DFT results

Task: estimate the r2SCAN result for CmHf6N9 (space group R-3).
Answer: compression modulus 161 GPa

Q: What does r2SCAN give for an interstitial H atom in Ti₃NbC₄ (titanium niobium carbide) (space group Cmmm, no. 65) (remark: in a cell of 16 atoms)?
A: The binding energy of a single interstitial H atom is -1.22 eV and the volume change on inserting one H atom is 2.6 Å³.